Computed values

| crystal | system | theory | remark | result |
|---|---|---|---|---|
| an antiparallel bilayer of MoS2 in AbA BaB stacking | sites lettered from the bottom, anions in capitals | LDA | not checked against measurements | vertical distance between the nearest atomic planes of adjacent layers 2.923 Å; ω_shear (rigid layers) 25.3 cm-1; interlayer breathing frequency ωLB in the rigid-layer model 40.3 cm-1 |
| rhombohedral-stacked WS₂ bilayer in the AbA BcB configuration | at +1% biaxial strain, sites lettered from the bottom, anions in capitals | r²SCAN+rVV10 | not checked against measurements | vertical distance between the nearest atomic planes of adjacent layers 3.123 Å; Δφ (electrostatic potential in vacuum, above minus below) -56.2 mV; ω_shear (rigid layers) 16.8 cm-1; interlayer breathing frequency ωLB in the rigid-layer model 29.0 cm-1; VB1–VB2 splitting at K 63 meV; electrostatic potential offset Δφ of the upper layer relative to the lower (averaged over atomic positions) -55.9 mV |
| WSSe/MoSe₂ heterobilayer with AbA BaB stacking (WSSe on top, Se-W-S from bottom to top) | sites lettered from the bottom, anions in capitals, strained to a common lattice | rev-vdW-DF2 | not checked against measurements; sensitive to the choice of valence shells | vertical distance between the nearest atomic planes of adjacent layers 3.183 Å |
| bilayer of WSSe (Se-W-S from the bottom) on MoSSe (S-Mo-Se from the bottom) in AbA BaB stacking | sites lettered from the bottom, anions in capitals, strained to a common lattice | r²SCAN+rVV10 | not checked against measurements | vertical distance between the nearest atomic planes of adjacent layers 3.292 Å; Δφ (electrostatic potential in vacuum, above minus below) 56.4 mV; ω_shear (rigid layers) 17.6 cm-1; interlayer breathing frequency ωLB in the rigid-layer model 29.9 cm-1; Δne transferred from the lower to the upper layer -0.93 ×10¹² cm⁻² |
| antiparallel bilayer of GaSe in AbbA CbbC stacking | sites lettered from the bottom, anions in capitals | r²SCAN+rVV10 | - | vertical distance between the nearest atomic planes of adjacent layers 3.294 Å; ω_shear (rigid layers) 12.9 cm-1; interlayer breathing frequency ωLB in the rigid-layer model 23.3 cm-1 |
| rhombohedral-stacked WSe₂ bilayer in the AbA BcB configuration | at -2% biaxial strain, sites lettered from the bottom, anions in capitals | rev-vdW-DF2 | not checked against measurements; sensitive to the choice of valence shells | vertical distance between the nearest atomic planes of adjacent layers 3.219 Å |
| antiparallel bilayer PtSe₂ with AbC AcB stacking | under a vertical pressure of 2 GPa, sites lettered from the bottom, anions in capitals | LDA | not checked against measurements | vertical distance between the nearest atomic planes of adjacent layers 2.488 Å; Δφ (electrostatic potential in vacuum, above minus below) 127.5 mV; ω_shear (rigid layers) 24.6 cm-1; interlayer breathing frequency ωLB in the rigid-layer model 41.8 cm-1; electrostatic potential offset Δφ of the upper layer relative to the lower (averaged over atomic positions) 111.2 mV |
| an antiparallel bilayer of PtS2 in AbC AcB stacking | under a vertical pressure of 2 GPa, sites lettered from the bottom, anions in capitals | rev-vdW-DF2 | not checked against measurements; sensitive to the choice of valence shells | vertical distance between the nearest atomic planes of adjacent layers 2.579 Å |
| R-type BN homobilayer with Ab Bc stacking | under a vertical pressure of 2 GPa, sites lettered from the bottom, anions in capitals | rev-vdW-DF2 | not checked against measurements; sensitive to the choice of valence shells | vertical distance between the nearest atomic planes of adjacent layers 3.131 Å |
| a bilayer of α-In2Se3-type Ga2S3 (fourfold side down) in AbBcA BaAcB stacking | sites lettered from the bottom, anions in capitals | optB86b-vdW | not checked against measurements; sensitive to the choice of valence shells | vertical distance between the nearest atomic planes of adjacent layers 3.099 Å |
| a parallel bilayer of CdI2-type CaCl2 on InSe in AbbA BcA stacking | sites lettered from the bottom, anions in capitals, strained to a common lattice | optB86b-vdW | not checked against measurements; sensitive to the choice of valence shells | vertical distance between the nearest atomic planes of adjacent layers 3.071 Å |
| H-MoSTe/WSe₂ van der Waals bilayer (AbA BaB, upper layer ordered Te-Mo-S from the interface) | sites lettered from the bottom, anions in capitals, strained to a common lattice | r²SCAN+rVV10 | not checked against measurements | vertical distance between the nearest atomic planes of adjacent layers 3.443 Å; Δφ (electrostatic potential in vacuum, above minus below) -1459.6 mV; ω_shear (rigid layers) 16.7 cm-1; interlayer breathing frequency ωLB in the rigid-layer model 27.2 cm-1; Δne transferred from the lower to the upper layer -2.73 ×10¹² cm⁻² |
| a parallel bilayer of H-MoTe2 in AbA BcB stacking | at +1% biaxial strain, sites lettered from the bottom, anions in capitals | r²SCAN+rVV10 | not checked against measurements | vertical distance between the nearest atomic planes of adjacent layers 3.541 Å; Δφ (electrostatic potential in vacuum, above minus below) -57.2 mV; ω_shear (rigid layers) 14.8 cm-1; interlayer breathing frequency ωLB in the rigid-layer model 23.6 cm-1; VB1–VB2 splitting at K 64 meV; electrostatic potential offset Δφ of the upper layer relative to the lower (averaged over atomic positions) -54.6 mV |
| antiparallel bilayer SnSe₂ with AbC AcB stacking | at +4% biaxial strain, sites lettered from the bottom, anions in capitals | LDA | not checked against measurements | vertical distance between the nearest atomic planes of adjacent layers 2.511 Å; Δφ (electrostatic potential in vacuum, above minus below) 57.9 mV; ω_shear (rigid layers) 24.3 cm-1; interlayer breathing frequency ωLB in the rigid-layer model 36.2 cm-1; electrostatic potential offset Δφ of the upper layer relative to the lower (averaged over atomic positions) 64.1 mV |
| α-In₂Se₃/α-In₂Se₃ bilayer (top layer fourfold side down, bottom layer fourfold side up, stacking AcBbA BcCaB) | at -2% biaxial strain, sites lettered from the bottom, anions in capitals | rev-vdW-DF2 | not checked against measurements; a layer's own planes slip at some shifts, so it may keep its form only by symmetry; sensitive to the choice of valence shells | vertical distance between the nearest atomic planes of adjacent layers 3.080 Å |
| a bilayer of GaSe-type In2SSe (Se-In-In-S from the bottom) on InSe in AbbA BccB stacking | sites lettered from the bottom, anions in capitals, strained to a common lattice | optB86b-vdW | not checked against measurements; sensitive to the choice of valence shells | vertical distance between the nearest atomic planes of adjacent layers 3.030 Å |
| parallel bilayer of WSi2N4 on MoSi2N4 in AbBcBbA BcCaCcB stacking | sites lettered from the bottom, anions in capitals, strained to a common lattice | rev-vdW-DF2 | not checked against measurements; sensitive to the choice of valence shells | vertical distance between the nearest atomic planes of adjacent layers 2.997 Å |
| parallel bilayer of GaS on H-MoTe2 in AbA BccB stacking | sites lettered from the bottom, anions in capitals, strained to a common lattice | rev-vdW-DF2 | not checked against measurements; sensitive to the choice of valence shells | vertical distance between the nearest atomic planes of adjacent layers 3.277 Å |
| rhombohedral-stacked MoSe₂ bilayer in the AbA BcB configuration | at -1% biaxial strain, sites lettered from the bottom, anions in capitals | optB86b-vdW | not checked against measurements; sensitive to the choice of valence shells | vertical distance between the nearest atomic planes of adjacent layers 3.188 Å |
| H-WSTe/WSe₂ van der Waals bilayer (AbA BaB, upper layer ordered Te-W-S from the interface) | sites lettered from the bottom, anions in capitals, strained to a common lattice | r²SCAN+rVV10 | not checked against measurements | vertical distance between the nearest atomic planes of adjacent layers 3.433 Å; Δφ (electrostatic potential in vacuum, above minus below) -1382.3 mV; ω_shear (rigid layers) 15.8 cm-1; interlayer breathing frequency ωLB in the rigid-layer model 25.3 cm-1; Δne transferred from the lower to the upper layer -3.15 ×10¹² cm⁻² |
| bilayer of α-In2Se3-type Ga2Se3 (fourfold side down) in AbBcA BaAcB stacking | sites lettered from the bottom, anions in capitals | LDA | not checked against measurements; rough, as the gap is nearly or fully closed | vertical distance between the nearest atomic planes of adjacent layers 3.051 Å; Δφ (electrostatic potential in vacuum, above minus below) -2147.1 mV; ω_shear (rigid layers) 13.1 cm-1; interlayer breathing frequency ωLB in the rigid-layer model 23.3 cm-1 |
| antiparallel bilayer ZrSe₂ with AbC AcB stacking | at -2% biaxial strain, sites lettered from the bottom, anions in capitals | optB86b-vdW | not checked against measurements; rough, as the gap is nearly or fully closed; sensitive to the choice of valence shells | vertical distance between the nearest atomic planes of adjacent layers 3.070 Å |
| a parallel bilayer of InSe in AbbA BccB stacking | under a vertical pressure of 4 GPa, sites lettered from the bottom, anions in capitals | rev-vdW-DF2 | not checked against measurements; sensitive to the choice of valence shells | vertical distance between the nearest atomic planes of adjacent layers 2.554 Å |
| bilayer of MoSSe (S-Mo-Se from the bottom) in AbA BcB stacking | sites lettered from the bottom, anions in capitals | LDA | not checked against measurements | vertical distance between the nearest atomic planes of adjacent layers 2.928 Å; Δφ (electrostatic potential in vacuum, above minus below) 1229.9 mV; ω_shear (rigid layers) 24.2 cm-1; interlayer breathing frequency ωLB in the rigid-layer model 34.3 cm-1 |